SiH₃CH₃* dissociation to SiH₂CH₃* + H* over F-precovered (15.4 nm⁻²), Si-terminated C54-TiSi₂(111), supercell area of 1.36 nm²
functional: r²SCAN+rVV10//rev-vdW-DF2
remark: the same calculation in rev-vdW-DF2 missed its lab check on clean surfaces' barriers; the layer has a lower arrangement that the search missed; the surface itself rearranges; counts from the reactant's rearranged layer; the top may be too high, as its layer is in a higher form than the reactant's; may include a further rebuilding of the surface; it binds differently on the clean surface; the clean surface's value is doubtful
ETS(covered) − ETS(clean), both relative to the gas phase: 2.29 eV

the reaction SiHCl3* → SiHCl2* + Cl* on Si-terminated IrSi(011) (axes b < a < c) precovered with 19.1 Ir per nm², 1.57 nm² cell
functional: rev-vdW-DF2
remark: this method missed its lab check on clean surfaces' barriers; the surface itself rearranges; the clean surface's value is doubtful; the saddle is mainly another motion than the bond's breaking; it binds differently on the clean surface
ETS(covered) − ETS(clean), both relative to the gas phase: -0.14 eV

the reaction Ru(acac)2(CO)2* → Ru(acac)2(CO)* + CO* on Al-terminated RuAl(100) precovered with 4.3 C2H5 per nm², 1.61 nm² cell, acac: acetylacetonate
functional: r²SCAN+rVV10//rev-vdW-DF2
remark: the same calculation in rev-vdW-DF2 missed its lab check on clean surfaces' barriers; it binds differently on the clean surface
ETS(covered) − ETS(clean), both relative to the gas phase: 2.59 eV

reaction Ir(cod)(Cp)* + O* → Ir(cyclo[CCHCHCHCH])(cod)* + OH* on Ir(211) precovered with 7.7 O per nm², 1.82 nm² cell, cod: 1,5-cyclooctadiene
functional: r²SCAN+rVV10//rev-vdW-DF2
remark: the same calculation in rev-vdW-DF2 missed its lab check on clean surfaces' barriers; the barrier may be too low, as DFT didn't follow the whole path; the clean surface was searched harder than the layer; it binds differently on the clean surface; the clean surface's cell may differ in width
ETS(covered) − ETS(clean), both relative to the gas phase: 2.73 eV

CH₃OH* → CH₃O* + H* on Cp-precovered Ru(101̄5) (1.8 Cp/nm²), supercell area of 1.69 nm²
functional: RPBE//rev-vdW-DF2
remark: the clean surface's cell may differ in width
ETS(covered) − ETS(clean), both relative to the gas phase: 0.24 eV

HCOOH* dissociation to HCOO* and H* on Rh(111) with 1.9 preadsorbed methylcyclopentadienyl groups per nm², supercell area of 1.57 nm²
functional: RPBE//rev-vdW-DF2
remark: the clean surface's cell may differ in width
ETS(covered) − ETS(clean), both relative to the gas phase: 0.06 eV

reaction SiH₃Cl* → SiH₂Cl* + H* on Si-terminated TaSi₂(101̄2) precovered with 7.9 CH₃O per nm², supercell area of 1.53 nm²
functional: optB88-vdW//rev-vdW-DF2
remark: the same calculation in rev-vdW-DF2 missed its lab check on clean surfaces' barriers; the layer has a lower arrangement that the search missed; the saddle has no imaginary mode on a rigid slab; the surface itself rearranges; the search may have missed a lower arrangement of the layer; may include a further rebuilding of the surface; the saddle is mainly another motion than the bond's breaking
ETS(covered) − ETS(clean), both relative to the gas phase: 0.66 eV

AlH(CH₃)₂* → Al(CH₃)₂* + H* on Al/Rh-terminated RhAl(110) with 3.0 preadsorbed CH₂CHCH₂ per nm², supercell area of 1.01 nm²
functional: RPBE//rev-vdW-DF2
remark: the clean surface's value is doubtful
ETS(covered) − ETS(clean), both relative to the gas phase: 0.54 eV

the reaction Co(CH2CHCH2)(CO)3* → Co(CH2CHCH2)(CO)2* + CO* on Co/Si-terminated CoSi(100) precovered with 6.4 Cl per nm², 1.56 nm² cell
functional: RPBE//rev-vdW-DF2
remark: the barrier may be too high, as the path starts above the reactants' lowest state; the saddle has no imaginary mode on a rigid slab; the surface itself rearranges; the layer rearranges into a higher form than its reference, and a lower one may exist; the clean surface's value is doubtful
ETS(covered) − ETS(clean), both relative to the gas phase: 3.38 eV

reaction Mo(N(CH3)2)4* + O* → Mo(CH3NCH2)(N(CH3)2)3* + OH* on Mo(321) precovered with 10.8 O per nm², supercell area of 1.67 nm²
functional: optB88-vdW//rev-vdW-DF2
remark: the same calculation in rev-vdW-DF2 missed its lab check on clean surfaces' barriers; the layer rearranges into a higher form than its reference, and a lower one may exist; the clean surface's cell may differ in width
ETS(covered) − ETS(clean), both relative to the gas phase: 1.66 eV

SiHCl₃* → SiCl₃* + H* on N-precovered, Si-terminated Mo₃Si(110) (11.8 N/nm²), supercell area of 1.35 nm²
functional: RPBE//rev-vdW-DF2
remark: the layer has a lower arrangement that the search missed; the surface itself rearranges; counts from the reactant's rearranged layer; may include a further rebuilding of the surface; it binds differently on the clean surface; the clean surface's value is doubtful
ETS(covered) − ETS(clean), both relative to the gas phase: 0.53 eV

reaction Ni(CH2CHCH2)(Cp)* → Ni(CH2CHCH)(Cp)* + H* on Ni/Si-terminated NiSi(111) precovered with 5.2 Cl per nm², supercell area of 1.16 nm²
functional: r²SCAN+rVV10//rev-vdW-DF2
remark: the same calculation in rev-vdW-DF2 missed its lab check on clean surfaces' barriers; the layer rearranges into a higher form than its reference, and a lower one may exist; the search may have missed a lower arrangement of the layer; the barrier may be too low, as DFT didn't follow the whole path; it binds differently on the clean surface
ETS(covered) − ETS(clean), both relative to the gas phase: 0.78 eV

the reaction Ta((CH3)3CN)(N(CH3)2)* → Ta(N(CH3)2)* + (CH3)3CN* on Al-terminated Al3Ta(110) precovered with 17.2 Al per nm², 1.4 nm² cell
functional: r²SCAN+rVV10//rev-vdW-DF2
remark: the same calculation in rev-vdW-DF2 missed its lab check on clean surfaces' barriers; the barrier may be too high, as the path starts above the reactants' lowest state; the saddle has no imaginary mode on a rigid slab; the surface itself rearranges; a lower path, on which other bonds change too, may exist
ETS(covered) − ETS(clean), both relative to the gas phase: -0.25 eV

the reaction AlH3(N(CH3)3)* → AlH3* + N(CH3)3* on Al/Ni-terminated NiAl(110) precovered with 3.0 (EtCp) per nm², 1.64 nm² cell
functional: r²SCAN+rVV10//rev-vdW-DF2
remark: the same calculation in rev-vdW-DF2 missed its lab check on clean surfaces' barriers; the layer rearranges into a higher form than its reference, and a lower one may exist; only an estimate, as no saddle converged; the clean surface's cell may differ in width; the clean surface's value is doubtful
ETS(covered) − ETS(clean), both relative to the gas phase: 0.56 eV

reaction Cu(dmap)2* → Cu(CH3N(CH3)CH2CH(CH2)O)(dmap)* + H* on Al-terminated θ-CuAl2(001) precovered with 21.9 Cu per nm², 1.83 nm² cell, dmap: 1-dimethylamino-2-propoxide
functional: r²SCAN+rVV10//rev-vdW-DF2
remark: the same calculation in rev-vdW-DF2 missed its lab check on clean surfaces' barriers; the layer has a lower arrangement that the search missed; the surface itself rearranges; the layer is metastable; the clean surface was searched harder than the layer
ETS(covered) − ETS(clean), both relative to the gas phase: 0.05 eV

Ni(CH₂CHCH₂)₂* → Ni(CH₂CHCH₂)(CH₂CHCH)* + H* on Ni-precovered, Si-terminated NiSi₂(111) (15.6 Ni/nm²), supercell area of 1.15 nm²
functional: optB88-vdW//rev-vdW-DF2
remark: the same calculation in rev-vdW-DF2 missed its lab check on clean surfaces' barriers; the barrier may be too low, as DFT didn't follow the whole path; it binds differently on the clean surface
ETS(covered) − ETS(clean), both relative to the gas phase: -0.15 eV

*Si₃H₈ + *Cl → *SiH₃SiH₂SiH₂ + *HCl on tetragonal MoSi₂(112), Si-terminated, with 8.1 Cl/nm² preadsorbed, supercell area of 1.24 nm²
functional: optB88-vdW//rev-vdW-DF2
remark: the same calculation in rev-vdW-DF2 missed its lab check on clean surfaces' barriers; the layer has a lower arrangement that the search missed; the barrier may be too high, as the path starts above the reactants' lowest state; the surface itself rearranges; the layer rearranges into a higher form than its reference, and a lower one may exist; may include a further rebuilding of the surface
ETS(covered) − ETS(clean), both relative to the gas phase: 1.99 eV

decomposition of SiCl₄* to SiCl₃* + Cl* over silicon-terminated tetragonal WSi₂(112) with preadsorbed nitrogen (7.2 atoms/nm²), supercell area of 1.24 nm²
functional: RPBE//rev-vdW-DF2
remark: the barrier may be too high, as the path starts above the reactants' lowest state; the saddle has no imaginary mode on a rigid slab; the surface itself rearranges; the layer rearranges into a higher form than its reference, and a lower one may exist; the clean surface's value is doubtful
ETS(covered) − ETS(clean), both relative to the gas phase: 0.97 eV

reaction Al(CH3)2Cl* → Al(CH3)Cl* + CH3* on Al-terminated γ-TiAl(110) precovered with 7.3 Br per nm², supercell area of 1.37 nm²
functional: optB88-vdW//rev-vdW-DF2
remark: the same calculation in rev-vdW-DF2 missed its lab check on clean surfaces' barriers; the layer has a lower arrangement that the search missed; the barrier may be too high, as the path starts above the reactants' lowest state; the surface itself rearranges; may include a further rebuilding of the surface; it binds differently on the clean surface
ETS(covered) − ETS(clean), both relative to the gas phase: 0.86 eV

Si₃H₈* → SiH₃SiHSiH₃* + H* on F-precovered, Si-terminated NbSi₂(101̄2) (16.3 F/nm²), supercell area of 1.53 nm²
functional: r²SCAN+rVV10//rev-vdW-DF2
remark: the same calculation in rev-vdW-DF2 missed its lab check on clean surfaces' barriers; the layer has a lower arrangement that the search missed; the surface itself rearranges; counts from the reactant's rearranged layer; may include a further rebuilding of the surface; it binds differently on the clean surface
ETS(covered) − ETS(clean), both relative to the gas phase: 2.10 eV

SiH₃SiH₂* → SiH₃* + SiH₂* step on a mixed Ru/Si-terminated CsCl-type RuSi(110) slab carrying 8.2 extra Si atoms per nm², supercell area of 0.97 nm²
functional: RPBE//rev-vdW-DF2
remark: the clean surface's value is doubtful
ETS(covered) − ETS(clean), both relative to the gas phase: 0.96 eV

decomposition of surface-bound H₂O to surface-bound OH and H on Si-terminated PtSi(011) (b < a < c) bearing an O precoverage of 7.6 per nm², supercell area of 1.58 nm²
functional: optB88-vdW//rev-vdW-DF2
remark: the same calculation in rev-vdW-DF2 missed its lab check on clean surfaces' barriers; the layer has a lower arrangement that the search missed; the surface itself rearranges; counts from the reactant's rearranged layer; may include a further rebuilding of the surface
ETS(covered) − ETS(clean), both relative to the gas phase: -0.15 eV

AlCl₃* → AlCl₂* + Cl* step on Al/Sc-terminated Al₃Sc(111) carrying 2.5 preadsorbed acetylacetonate (acac) ligands per nm², 2.03 nm² cell, acac: acetylacetonate
functional: RPBE//rev-vdW-DF2
remark: the barrier may be too high, as the path starts above the reactants' lowest state; the clean surface's cell may differ in width
ETS(covered) − ETS(clean), both relative to the gas phase: 0.29 eV

reaction Co(tmeda)Cl2* → CoCl2* + tmeda* on Si-terminated CoSi2(111) precovered with 16.1 Si per nm², 1.49 nm² cell, tmeda: tetramethylethylenediamine
functional: optB88-vdW//rev-vdW-DF2
remark: the same calculation in rev-vdW-DF2 missed its lab check on clean surfaces' barriers; the clean surface was searched harder than the layer; only an estimate, as no saddle converged; a reactant or product has no intact minimum
ETS(covered) − ETS(clean), both relative to the gas phase: 0.21 eV